Calculated properties

r2SCAN+rVV10 run on orthorhombic CsKPtBi2 (Pmma) finished: nearest-neighbour Pt–Bi distance = 2.75 Å, nearest-neighbour K–Pt distance = 3.13 Å, nearest-neighbour Cs–K distance = 3.68 Å
r2SCAN run on tetragonal LiPb2OsO6 (I4/m), recoil-free γ-ray resonance absorption by osmium-189 finished: Os isomer shift relative to a ¹⁸⁹Ir source = -1.65 mm/s
r2SCAN run on monoclinic Sc3Au2Al4 (C2/m) (remark: metallic, and in good metals electrons carry most of the heat) finished: ratio of bulk to shear moduli (K/G) = 1.68, longitudinal sound velocity = 5.13 km s⁻¹, shear-wave speed c_s = 2.95 km s⁻¹, Debye-averaged speed of sound = 3.28 km s⁻¹, Debye temperature = 370 K, minimal lattice thermal conductivity (k_min) = 0.88 W/(m·K)
r2SCAN run on trigonal K3DyV2O8 (P-3m1) finished: calculated density = 3.71 g cm⁻³
r2SCAN+U run on Ti11O18 (P1) finished: ratio of bulk to shear moduli (K/G) = 2.39, longitudinal sound velocity = 7.93 km s⁻¹, shear-wave speed c_s = 4.11 km s⁻¹, Debye-averaged speed of sound = 4.60 km s⁻¹, Debye temperature = 616 K, minimal lattice thermal conductivity (k_min) = 1.8 W/(m·K)
r2SCAN run on orthorhombic Mo2Cr (Cmcm) finished: magnetization M = 0.00 μB/atom
r2SCAN run on LaNi2Zn2 (I4/mmm) finished: average QTAIM charge of La = 1.45 e, average QTAIM charge of Ni = -0.68 e, average QTAIM charge of Zn = -0.05 e
r2SCAN run on orthorhombic BaPd2Al3 (Cmcm) finished: volume per atom = 20.2 Å3/atom
r2SCAN run on hexagonal TiTaNi6 (P-6m2) finished: spectral reflectance R(λ) at 450 nm = 64 %, spectral reflectance R(λ) at 550 nm = 64 %, spectral reflectance R(λ) at 633 nm = 61 %, spectral reflectance R(λ) at 650 nm = 60 %
r2SCAN run on monoclinic Ca5Ge5Si2 (C2/m) finished: 3d-projected local density of states at the Fermi level per eV per calcium atom = 0.30, 4s-projected local density of states at the Fermi level per eV per germanium atom = 0.040, 4p-projected local density of states at the Fermi level per eV per germanium atom = 0.38, 3p-projected local density of states at the Fermi level per eV per silicon atom = 0.37
r2SCAN+U run on Rb2Ni2TeO6 (C2/m) finished: effective electron mass at 8° to the c direction = 0.56 mₑ, electron effective mass perpendicular to that direction = 0.45 mₑ
r2SCAN run on monoclinic Sr2Mg3Ga2 (C2/m) finished: elastic constant C11 = 57.3 GPa, elastic constant C12 = 24.5 GPa, elastic constant C13 = 15.3 GPa, elastic constant C22 = 69.7 GPa, elastic constant C23 = 22.7 GPa, elastic constant C33 = 59.3 GPa